Computed values

| Crystal | Space group | System | Theory | Result |
|---|---|---|---|---|
| orthorhombic NiGe | Pnma | rich: Ge | DFT-r2SCAN | surface energy of the lowest termination of the easiest face at the Ge-rich limit 1.14 J/m²; work function of the lowest termination of the easiest face at the Ge-rich limit 4.43 eV |
| MnP-type PdGe | Pnma | rich: Ge | DFT-r2SCAN | surface energy of the lowest termination of the easiest face at the Ge-rich limit 0.96 J/m² |